DFT results

Formula; Space group; System; Method; Remark; Result
a-SiO2 slab with 4.1 surface OH per nm²; -; "(2,4-dimethylpentadienyl)(ethylcyclopentadienyl)ruthenium adsorbed on a full inhibitor layer of (dimethylamino)trimethylsilane (bound by SiMe3(NMe2) + H* → SiC3H9* + C2H7N; 2.8 per nm²), less one molecule per cell,, 1.45 nm² cell, gas at 10 Pa"; transition-state theory on optB88-vdW//r2SCAN+rVV10; "not checked against measurements; one patch of a glass that a learned potential made; the slab has a lower form; with estimated vibrations"; log10 of the equilibrium fractional coverage by the intact molecule at 250 °C, ignoring reactions -5.8
gaseous CHI2; -; name: diiodomethyl radical; ωB97M-V//ωB97X-D3(BJ); -; "C 2p AO contribution to the excess-electron MO (optimized anion) 47 %; I 5p AO contribution to the excess-electron MO (optimized anion) 33 %; C 2s AO contribution to the excess-electron MO (optimized anion) 16 %; rms radius of the added electron's orbital at the anion equilibrium geometry 2.0 angstrom"
Mo (molybdenum); Im-3m; free-standing (111) nanofilm (thickness 3 nm), 33 atomic layers, 300 K, current along [1-21]; DFT-r2SCAN; not checked against measurements; "ballistic-limit G/W (chemical potential shift Δμ = -0.2 eV) 20.5 G₀/nm; ballistic-limit G/W (chemical potential shift Δμ = -0.1 eV) 19.0 G₀/nm; ballistic-limit G/W (chemical potential shift Δμ = +0.1 eV) 19.9 G₀/nm; ballistic-limit G/W (chemical potential shift Δμ = +0.2 eV) 20.8 G₀/nm"
HfO2; Pca21; Zr on Hf's site; r2SCAN with HSE06 band edges; a further charge may be stable; q_max (stable charge states) 0.00 e
a Mo vacancy near the interface of h-BN on monolayer MoS2; -; 3.1 Å into the monolayer MoS2 from interface 2, at a site bonded to 6 S; HSE06+D3(BJ); "one site in one model; the carrier is trapped on other atoms nearby; not converged with the cell's size; a broken-symmetry spin state; this method missed its lab check"; "transition level above valence band of h-BN (0/-1) 1.34 eV; transition level below conduction band of h-BN (0/-1) 4.19 eV; -1/-2 transition energy above the valence-band top of single-layer MoS2 1.66 eV; transition level below conduction band of monolayer MoS2 (-1/-2) 0.46 eV; transition level above valence band of h-BN (-1/-2) 2.07 eV; transition level below conduction band of h-BN (-1/-2) 3.46 eV"
surface decomposition of CH2C* to CHC* + H* on the Si termination of TaSi2(10-12); -; -; r2SCAN+rVV10//rev-vdW-DF2; not checked against measurements; reaction energy for separately adsorbed reactants and products -0.11 eV
amorphous In-Ga-Zn oxide (In:Ga:Zn = 1:3:2); -; "Ga atom (bonded to 4 O; 2.55 Å from the defect) at an O vacancy holding two H (charge 0; as two H on metals; the missing O was bonded to 2 Ga and 1 Zn; nearest metals Ga at 1.9 Å, Ga at 2.0 Å, Zn at 2.2 Å, Ga at 3.1 Å and Ga at 3.2 Å)"; LAK on r2SCAN geometries; "such values missed their lab check; a learned potential made the glass; the sign means little, as η is near 1"; nuclear quadrupole coupling constant C_Q of ⁷¹Ga 8.9 MHz
clean Si(111)-2×2 with adatoms; -; "reaction BH3(g) → BH2* + H* (dissociative adsorption; BH2 goes to the Si rest atom and H to the Si adatom) at an adatom and the nearest rest atom (bare Si and bare Si), 1.54 nm² cell"; transition-state theory on r2SCAN+rVV10; this method missed its lab check on barriers; "base-10 logarithm of the rate constant (s⁻¹) at 400 °C, with the adsorbed state as the initial state 7.4; base-10 logarithm of the rate constant (s⁻¹) at 600 °C, with the adsorbed state as the initial state 8.5; base-10 logarithm of the rate constant (s⁻¹) at 800 °C, with the adsorbed state as the initial state 9.2; base-10 logarithm of the rate constant (s⁻¹) at 1000 °C, with the adsorbed state as the initial state 9.7"
CuAl2 (copper dialuminide); I4/mcm; iodine trapped by the aluminum vacancy, I next to 4 Cu and 11 Al; DFT-r2SCAN; -; "partial charge on iodine from Bader analysis -0.63 e; iodine atomic volume V from Bader partitioning 25.4 Å3"
decomposition of surface-bound HCOO to surface-bound CO2 and hydrogen adatom on Co(0001); -; -; r2SCAN+rVV10//rev-vdW-DF2; not checked against measurements; reaction energy for separately adsorbed reactants and products 0.30 eV
wurtzite GaN with Nd on 25% of the cation sites; -; stress-free, one quasi-random Ga36Nd12N48 cell, single domain; DFT (LDA); not checked against measurements; "elastic modulus C11 239 GPa; elastic modulus C12 121 GPa; elastic modulus C13 113 GPa; elastic modulus C33 257 GPa; elastic modulus C44 58 GPa"
gaseous InMe2(AsH3); -; name: (arsine)dimethylindium; ωB97M-V without VV10//ωB97X-D3(BJ); not checked against measurements; average static electronic dipole polarizability 17.7 Å3